Formula; Space group; Case; Method; Remark; Result
BiAuNAs; R3m; at 3 GPa; r2SCAN meta-GGA; -; "D(EF) 0.514 states/eV per atom; average vF 4.078 10⁵ m/s"
Cr2MoCN2; Amm2; at 2 GPa; rev-vdW-DF2; -; D(EF) 0.575 states/eV per atom
AuC2GaMn6; P4/mmm; -; WC; -; "D(EF) 0.944 states/eV per atom; electron spin polarization in an energy window around EF -16.87 %; highest spin magnetic moment among all atomic sites 2.836 Bohr magnetons"
InMo; Pm-3m; -; DFT (PBE); -; "D(EF) 0.957 states/eV per atom; average vF 4.868 10⁵ m/s"
GaLa2O6Ti; P4/mmm; 5 GPa; DFT (PBEsol); doubtful; "D(EF) 0.350 states/eV per atom; electron spin polarization in an energy window around EF 52.43 %"
GeSn; F-43m; 4.5 GPa; r2SCAN meta-GGA; -; D(EF) 0.003 states/eV per atom
beta-MnO2; P42/mnm; biaxially strained by -2.4% in the (001) plane; DFT (PBEsol); -; "D(EF) 0.227 states/eV per atom; ΔE vs. the undeformed cell 15.13 meV per atom; mean in-plane stress (negative in compression) -11.54 GPa"
NbCo2; P-3m1; on the lattice of VCo2; DFT (PBE); -; "D(EF) 1.300 states/eV per atom; average vF 2.865 10⁵ m/s; electron spin polarization in an energy window around EF -31.40 %; highest spin magnetic moment among all atomic sites 1.154 Bohr magnetons"
PdPtZn2; Pmmm; biaxially strained by +2% in the (001) plane, cell otherwise fixed; DFT (PBEsol); -; "D(EF) 0.206 states/eV per atom; average vF 10.88 10⁵ m/s; ΔE vs. the undeformed cell 13.12 meV per atom; mean in-plane stress (negative in compression) 7.456 GPa"
AlGa3N2P2; P3m1; biaxially strained by +2.4% in the (0001) plane; WC; -; D(EF) 0.094 states/eV per atom
Pb2BiVO6; P4/mmm; -; r2SCAN meta-GGA; not the ground state; "D(EF) 0.056 states/eV per atom; electron spin polarization in an energy window around EF 19.57 %; highest spin magnetic moment among all atomic sites 0.776 Bohr magnetons"
C2MoW; P3m1; -; r2SCAN meta-GGA; -; "D(EF) 0.278 states/eV per atom; average vF 3.317 10⁵ m/s"